Computed values

G0W0 with the Bethe-Salpeter equation (from r²SCAN) run on CdO₆Sb₂ (space group P-31m, #162) finished: energy of the lowest direct exciton by G0W0 and the Bethe-Salpeter equation = 4.13 eV, calculated binding energy of the exciton that the optical gap counts = 0.27 eV
G0W0 with the Bethe-Salpeter equation (from r²SCAN) run on beta-BrNZr finished: energy of the lowest direct exciton by G0W0 and the Bethe-Salpeter equation = 2.73 eV, calculated binding energy of the exciton that the optical gap counts = 0.36 eV
G0W0 with the Bethe-Salpeter equation (from r²SCAN) run on CaHBr (space group P4/nmm) finished: energy of the lowest direct exciton by G0W0 and the Bethe-Salpeter equation = 6.25 eV, calculated binding energy of the exciton that the optical gap counts = 0.50 eV
G0W0 with the Bethe-Salpeter equation (from r²SCAN) run on BrCl₄Rb₂Sb (space group Cm, #8) finished: energy of the lowest direct exciton by G0W0 and the Bethe-Salpeter equation = 4.23 eV, calculated binding energy of the exciton that the optical gap counts = 1.32 eV
G0W0 with the Bethe-Salpeter equation (from r²SCAN) run on BeO₃Si (space group Pbcm, #57) finished: energy of the lowest direct exciton by G0W0 and the Bethe-Salpeter equation = 8.57 eV, calculated binding energy of the exciton that the optical gap counts = 0.96 eV
G0W0 with the Bethe-Salpeter equation (from r²SCAN) run on Cs2SrMgH6 (space group Fm-3m) finished: energy of the lowest direct exciton by G0W0 and the Bethe-Salpeter equation = 5.06 eV, calculated binding energy of the exciton that the optical gap counts = 0.67 eV
G0W0 with the Bethe-Salpeter equation (from r²SCAN) run on BaMgS₂ (space group Cmcm, #63) finished: energy of the lowest direct exciton by G0W0 and the Bethe-Salpeter equation = 3.94 eV, calculated binding energy of the exciton that the optical gap counts = 0.28 eV
G0W0 with the Bethe-Salpeter equation (from r²SCAN) run on HS₂Sc (space group Cmc2₁, #36) finished: energy of the lowest direct exciton by G0W0 and the Bethe-Salpeter equation = 3.19 eV, calculated binding energy of the exciton that the optical gap counts = 0.35 eV
G0W0 with the Bethe-Salpeter equation (from r²SCAN) run on AlBaH₅ (space group Pna2₁, #33) finished: energy of the lowest direct exciton by G0W0 and the Bethe-Salpeter equation = 4.51 eV, calculated binding energy of the exciton that the optical gap counts = 0.37 eV
G0W0 with the Bethe-Salpeter equation (from r²SCAN) run on Ba₂Cl₆Sr (space group Immm, #71) finished: energy of the lowest direct exciton by G0W0 and the Bethe-Salpeter equation = 7.40 eV, calculated binding energy of the exciton that the optical gap counts = 0.92 eV
G0W0 with the Bethe-Salpeter equation (from r²SCAN) run on B₂Be₂O₅ (space group Cmc2₁, #36) finished: energy of the lowest direct exciton by G0W0 and the Bethe-Salpeter equation = 10.44 eV, calculated binding energy of the exciton that the optical gap counts = 0.89 eV
G0W0 with the Wannier-Mott model (from r²SCAN) run on Br₂Mg₂NaP (space group P-3m1, #164) finished: energy of the lowest direct exciton by G0W0 and the Bethe-Salpeter equation = 3.95 eV